First-principles data

DFT-r2SCAN gives monoclinic Ti₃N₂H [No. 12] a computed band gap of 0.0 eV.